Formula  Space group  Functional  Result
Ca3AlGe2  Pnma  r2SCAN meta-GGA  states at Fermi level 0.13 per eV per atom; unenhanced Sommerfeld coefficient 1.86 mJ/(mol K²)
WMnAl  I4mm, #107  r2SCAN meta-GGA  states at Fermi level 0.40 per eV per atom; unenhanced Sommerfeld coefficient 2.82 mJ/(mol K²); states at Fermi level with spin-orbit coupling 0.38 per eV per atom
CaLa2C  P-3m1, #164  r2SCAN meta-GGA  states at Fermi level 0.69 per eV per atom; unenhanced Sommerfeld coefficient 6.56 mJ/(mol K²)
Sr4MgAg  P2_1/m, #11  r2SCAN meta-GGA  states at Fermi level 0.82 per eV per atom; unenhanced Sommerfeld coefficient 11.58 mJ/(mol K²)
BaScPt  P4/nmm, #129  r2SCAN+rVV10  states at Fermi level 0.70 per eV per atom; unenhanced Sommerfeld coefficient 4.95 mJ/(mol K²)
Dy2Co7B3  P6/mmm, #191  r2SCAN meta-GGA  states at Fermi level 0.38 per eV per atom; unenhanced Sommerfeld coefficient 10.7 mJ/(mol K²)
Ca4Ag  I-42d, #122  r2SCAN meta-GGA  states at Fermi level 0.78 per eV per atom; unenhanced Sommerfeld coefficient 9.20 mJ/(mol K²)
Ba4PdI4  C2/m  r2SCAN+rVV10  states at Fermi level 0.12 per eV per atom; unenhanced Sommerfeld coefficient 2.52 mJ/(mol K²)
Ca4C3S  R3m  r2SCAN+rVV10  states at Fermi level 0.05 per eV per atom; unenhanced Sommerfeld coefficient 1.04 mJ/(mol K²)
RbCuUS3  Cmcm, #63  r2SCAN meta-GGA  states at Fermi level 0.29 per eV per atom; unenhanced Sommerfeld coefficient 4.08 mJ/(mol K²)
Y4CN  Imma, #74  r2SCAN meta-GGA  states at Fermi level 0.52 per eV per atom; unenhanced Sommerfeld coefficient 7.38 mJ/(mol K²)
Ce3Tl  Pm-3m, #221  r2SCAN meta-GGA  states at Fermi level 1.91 per eV per atom
Ni2FeSe6  C2/m, #12  r2SCAN+rVV10  states at Fermi level 0.28 per eV per atom; unenhanced Sommerfeld coefficient 5.94 mJ/(mol K²)
La2InSi  Amm2  r2SCAN meta-GGA  states at Fermi level 0.47 per eV per atom; unenhanced Sommerfeld coefficient 4.40 mJ/(mol K²)
Ba3SrS  Pm-3m, #221  r2SCAN+rVV10  states at Fermi level 1.15 per eV per atom; unenhanced Sommerfeld coefficient 13.55 mJ/(mol K²)
Ba2SrIr  Cmmm, #65  r2SCAN+rVV10  states at Fermi level 0.54 per eV per atom; unenhanced Sommerfeld coefficient 5.04 mJ/(mol K²); states at Fermi level with spin-orbit coupling 0.54 per eV per atom
Sr2CaAg  P4mm, #99  r2SCAN meta-GGA  states at Fermi level 0.48 per eV per atom; unenhanced Sommerfeld coefficient 4.52 mJ/(mol K²)
Y3PdGe2  Pnma, #62  r2SCAN meta-GGA  states at Fermi level 0.37 per eV per atom; unenhanced Sommerfeld coefficient 5.22 mJ/(mol K²)
Ba3MgAg  Cmcm, #63  r2SCAN meta-GGA  states at Fermi level 0.85 per eV per atom; unenhanced Sommerfeld coefficient 10.00 mJ/(mol K²)
ordered Sr0.25Ca0.75  C2/m, #12  r2SCAN meta-GGA  states at Fermi level 0.42 per eV per atom; unenhanced Sommerfeld coefficient 0.98 mJ/(mol K²)
Cu3Ti3NbO12  R-3, #148  r2SCAN meta-GGA  states at Fermi level 0.15 per eV per atom; unenhanced Sommerfeld coefficient 6.8 mJ/(mol K²)
CaLaY2Co  P4/mmm, #123  r2SCAN meta-GGA  states at Fermi level 1.04 per eV per atom; unenhanced Sommerfeld coefficient 12.30 mJ/(mol K²)
VPd5Cu2  I4/mmm, #139  r2SCAN meta-GGA  states at Fermi level 0.60 per eV per atom; unenhanced Sommerfeld coefficient 11.36 mJ/(mol K²)
Sr4ZnN  C2/m, #12  r2SCAN+rVV10  states at Fermi level 0.45 per eV per atom; unenhanced Sommerfeld coefficient 6.42 mJ/(mol K²)